compound & space group & theory & remark & result \\
\hline
La3PS6 & No. 36 & r²SCAN+rVV10 & - & energy separation ΔE to the next valence band 0.00 eV \\
CaCu3S3 & No. 148 & r2SCAN meta-GGA & - & average net Bader charge per Ca atom 1.48 e; average net Bader charge per Cu atom 0.54 e; average net Bader charge per S atom -1.03 e \\
IrSBr & No. 59 & r²SCAN+rVV10 & - & E_form -0.43 eV atom⁻¹ \\
C6H10O3 & P-1 & r²SCAN+rVV10 shifted to the HSE06 gap & - & n(0) 1.70; optical permittivity ε_opt 2.87; real refractive index (589 nm) 1.74; double refraction at long wavelengths 0.355; optical birefringence at 589 nm 0.426; Abbe no. 19 \\
Ti3TaGa2N2 & P3m1 & r2SCAN meta-GGA & metallic, and in good metals electrons carry most of the heat & bulk/shear modulus ratio 1.61; longitudinal sound velocity 6.59 km/s; shear sound velocity 3.84 km/s; v_m 4.26 km/s; characteristic Debye temperature Θ 538 K; minimum lattice thermal conductivity 1.4 W/m·K \\
RbSbSeO6 & No. 149 & r²SCAN + spin-orbit coupling & - & spin splitting of the valence band 9 meV; spin splitting of the conduction band 0.00 meV \\
Zr6Zn23As & No. 225 & r2SCAN meta-GGA & - & ε_2^inter(3 eV) 19; ε_2^inter(5 eV) 11 \\
Ba5Gd8Co4O21 & No. 87 & r²SCAN+U & - & electron DOS mass m_de 2.2 m_e; N_c at 300 K 8.1e+19 cm^-3; spacing of the two lowest conduction bands in the spin channel of the CBM 0.04 eV; m_h 10 m_e; DOS effective mass m*_DOS (holes) 9.0 m_e; effective density of states in the valence band at 300 K 6.8e+20 cm^-3 \\
BaNiO3-type barium titanium sulfide & - & HSE06 + spin-orbit coupling & - & electron effective mass m* 0.22 m_e \\
Ag9Ga2Sn & No. 123 & r2SCAN meta-GGA & - & bare plasma frequency ω_pl 7.18 eV; v_F,rms 10.8 ×10⁵ m/s; ρλ 10.7 ×10⁻¹⁶ Ω m²; min. plasma freq. 6.65 eV; largest principal value of ω_p 7.43 eV; figure of merit ρλ along the optimal transport axis 10.1 ×10⁻¹⁶ Ω m² \\
Cu2ZnSiTe3S & No. 8 & r2SCAN meta-GGA & - & conduction-band effective mass at 8° from the a axis 0.19 m_e; electron mass parallel to the b-axis 0.32 m_e; effective electron mass at 8° to the ab-plane normal 0.35 m_e \\
ScCuGe & No. 186 & r2SCAN meta-GGA & - & average interband ε₂ between 800 and 2500 nm 12 \\
Sc5Fe2Te2 & No. 63 & r2SCAN meta-GGA & - & E_form -0.61 eV atom⁻¹ \\
La2Rh4AlGe3 & No. 115 & r2SCAN meta-GGA & - & EFG V_zz (La) 3.79 ×10²¹ V/m²; EFG asymmetry parameter η at the La site 0.00; abs(C_Q) for La 18.9 MHz; highest nuclear quadrupole resonance frequency of lanthanum 4.04 MHz; EFG V_zz (Al) -0.98 ×10²¹ V/m²; EFG asymmetry parameter η at the Al site 0.00 \\
Mg3WPt12 & No. 123 & r2SCAN meta-GGA & - & E_form -0.55 eV atom⁻¹ \\
CsK2CeBr6 & No. 14 & r²SCAN+U & - & net magnetic moment μ 0.10 μB per atom \\
La2Ni7Al3 & No. 10 & r2SCAN meta-GGA & - & CIE 1976 lightness 80; CIE a* 0.00; CIELAB b* 7; metric chroma C*_ab 7 \\
CePtSn & No. 62 & r2SCAN meta-GGA & - & ε_2^inter(3 eV) 11; ε_2^inter(5 eV) 10 \\
Nb2Ga5 & P4/mbm & r2SCAN meta-GGA & - & C11 212 GPa; C12 52.7 GPa; C13 75.6 GPa; C33 270 GPa; C44 94.0 GPa; C66 73.9 GPa \\
MgPdAgZn & F-43m & r2SCAN meta-GGA & - & real part of the dielectric function at 633 nm -14; imaginary part of the relative permittivity at 633 nm 1.6 \\
C4H12O10Sr & No. 2 & r²SCAN+rVV10 & - & electron effective mass m* 5.70 m_e \\
Y6Sn2BiTe3 & No. 12 & r²SCAN+rVV10 & - & ε_2^inter(3 eV) 9.4; ε_2^inter(5 eV) 8.7 \\
Ca3Ag2Sn3 & No. 63 & r2SCAN meta-GGA & - & volume-normalised absorption cross-section of a small spherical particle in water over 400–700 nm 17 μm²/μm³; volume-normalised absorption cross-section of a small spherical particle in water over 700–1350 nm 6.5 μm²/μm³ \\
LaYZr2 & No. 99 & r2SCAN meta-GGA & - & La 5d PDOS per atom integrated over occupied states 2.5; barycentre of the filled part of the La 5d band referenced to the Fermi energy -1.14 eV; La 4f PDOS per atom integrated over occupied states 0.1; barycentre of the filled part of the La 4f band referenced to the Fermi energy -0.69 eV; Y 4d PDOS per atom integrated over occupied states 2.0; barycentre of the filled part of the Y 4d band referenced to the Fermi energy -1.01 eV \\